{"compound": "monoclinic Na3HoCl6(001)", "space_group": "P21/c, monoclinic", "system": "20.1 Å slab", "method": "DFT (PBEsol)", "largest local spin magnetic moment μ_spin [μB]": 3.834}
{"compound": "monoclinic Cu2SiS3", "system": "vanadium atom occupying a silicon lattice site, substituted fraction x = 1/6", "method": "DFT (PBEsol)", "substitutional energy [eV]": -0.29}
{"compound": "monoclinic Ba2Sr3CaO6", "space_group": "C2, monoclinic", "method": "MACE-MPA-0 (machine-learned potential)", "E_f [eV per atom]": -2.76}
{"compound": "cubic YCu3O4", "space_group": "Pm-3n, cubic", "system": "neutral vacancy on the yttrium sublattice, 32 atoms/cell", "method": "DFT (PBEsol)", "DOS near E_F (about ±0.4 eV) [states/eV per atom]": 0.446}
{"compound": "Mg8ScPt6", "space_group": "R-3", "system": "(0001) surface, 10.8 Å film", "method": "r²SCAN+SOC", "DOS near E_F (about ±0.2 eV) [states/eV per atom]": 0.442}
{"compound": "V4Ru4Ir5", "space_group": "I4/m", "system": "(101) surface, 10.5 Å film", "method": "DFT (PBEsol)", "vacuum work function [eV]": 4.67}
{"compound": "trigonal In2Te(0001)", "space_group": "P-3m1, trigonal", "system": "5.5 Å slab", "method": "DFT (r2SCAN)", "calculated direct band gap [eV]": 1.525}
{"compound": "trigonal Ni3Cu2Ga(11-20)", "space_group": "P-3m1, trigonal", "system": "7.9 Å slab", "method": "DFT (LDA)", "vacuum work function [eV]": 5.16}
{"compound": "cubic MgTiF6", "space_group": "Fm-3m, cubic", "system": "calcium atom occupying a magnesium lattice site, substituted fraction x = 1/8", "method": "hybrid DFT (HSE06)", "remark": "doubtful: it includes the strain energy of another functional's geometry", "substitutional energy [eV]": -0.79}
{"compound": "orthorhombic NbTa7Mo", "space_group": "Imm2, orthorhombic", "method": "hybrid DFT (HSE06)", "calculated band gap E_g [eV]": 0.00}
{"compound": "monoclinic ordered Ga0.6Al0.4Sb(100)", "space_group": "C2, monoclinic", "system": "19.4 Å slab", "method": "SOGGA", "CBM depth below vacuum [eV]": 4.15}
{"compound": "monoclinic BaS2", "space_group": "C2/c, monoclinic", "method": "DFT (LDA)", "E_f [eV per atom]": -1.60}
{"compound": "cubic MoSe2", "space_group": "Pa-3, cubic", "method": "revTPSS", "net magnetization [μB per atom]": 0.67}
{"compound": "rhombohedral H3SeBr", "space_group": "R3m, rhombohedral", "method": "HSE06+D3", "volume [Å3/atom]": 17.0}
{"compound": "IrPd3As8", "space_group": "R-3", "method": "r²SCAN+SOC", "DOS near E_F (about ±0.4 eV) [states/eV per atom]": 0.327}
{"compound": "tetragonal MgCu2Zn4(101)", "space_group": "I4/mmm, tetragonal", "system": "7.7 Å slab", "method": "hybrid DFT (HSE06)", "remark": "doubtful: it includes the strain energy of another functional's geometry", "E_surf [J/m2]": 1.13}
{"compound": "monoclinic MgY2F8(110)", "space_group": "C2/m, monoclinic", "system": "11.0 Å slab", "method": "DFT (PBEsol)", "E_surf [J/m2]": 1.05}
{"compound": "trigonal Cd6Se5Te(10-10)", "space_group": "P31m, trigonal", "system": "13.1 Å slab", "method": "DFT (r2SCAN)", "ionization potential [eV]": 5.94}
{"compound": "monoclinic Sr2SiO4", "system": "beryllium atom occupying a silicon lattice site, substituted fraction x = 1/4", "method": "DFT (PBEsol)", "net spin magnetisation per cell [μB]": 2, "largest local spin magnetic moment μ_spin [μB]": 0.447}
{"compound": "orthorhombic MnIr5(010)", "space_group": "Cmmm, orthorhombic", "system": "11.4 Å slab", "method": "DFT (r2SCAN)", "remark": "doubtful", "vacuum work function [eV]": 5.31}
{"compound": "Li2CaBr4", "space_group": "C2/m", "method": "hybrid DFT (HSE06)", "calculated band gap E_g [eV]": 5.93}
{"compound": "monoclinic CaP4", "space_group": "P21/c, monoclinic", "method": "vdW-DF3-opt2", "orientationally averaged effective hole mass (harmonic average) [m0]": 0.546}
{"compound": "tetragonal SnZn2Sb2(100)", "space_group": "I4cm, tetragonal", "system": "4.2 Å slab", "method": "hybrid DFT (HSE06)", "calculated band gap E_g [eV]": 0.00}
{"compound": "tetragonal CsO4I", "space_group": "I41/amd, tetragonal", "method": "MACE-MPA-0 (machine-learned potential)", "bulk modulus B [GPa]": 13}
{"compound": "tetragonal MgPt8(110)", "space_group": "I4/mmm, tetragonal", "system": "11.7 Å slab", "method": "HISS", "remark": "doubtful: it includes the strain energy of another functional's geometry", "E_surf [J/m2]": 2.03}
{"compound": "cubic Ba2CaFeO6(110)", "space_group": "Fm-3m, cubic", "system": "11.5 Å slab", "method": "DFT (LDA)", "DOS near E_F (about ±0.2 eV) [states/eV per atom]": 0.503, "spin polarization near the Fermi level [%]": -60.90, "largest local spin magnetic moment μ_spin [μB]": 2.210}
{"compound": "Cu2CdSnS2Se2", "space_group": "C2", "system": "Ga substituting for Sn, 1 in 4", "method": "DFT (r2SCAN)", "calculated max. energy gap near E_F [eV]": 0.297, "calculated energy of the lowest unoccupied state relative to the highest occupied state [eV]": 0.000}
{"compound": "Ti2Pd2Ag", "system": "film, in (100) orientation,, approximately 15 Å thick, indexed in the ordered unit cell, with Ni on the outermost Pd sites", "method": "HISS", "calculated band gap E_g [eV]": 0.00}
{"compound": "monoclinic BaPdIn(001)", "space_group": "C2/m, monoclinic", "system": "11.4 Å slab", "method": "DFT (PBEsol)", "calculated band gap E_g [eV]": 0.00}
{"compound": "MgAg2Cu", "system": "film, in (100) orientation,, ~10 Å thick ({110} of the parent tetragonal lattice), outermost Ag replaced by Cd", "method": "DFT (r2SCAN)", "vacuum work function [eV]": 4.03}
{"compound": "orthorhombic ordered PbSe0.8Te0.2(010)", "space_group": "Immm, orthorhombic", "system": "9.3 Å slab", "method": "DFT (PBEsol)", "E_surf [J/m2]": 0.27}
{"compound": "monoclinic ordered Sn0.4Ge0.6S0.4Se0.6(010)", "space_group": "Cm, monoclinic", "system": "4.0 Å slab", "method": "DFT (PBEsol)", "ionization potential [eV]": 4.88}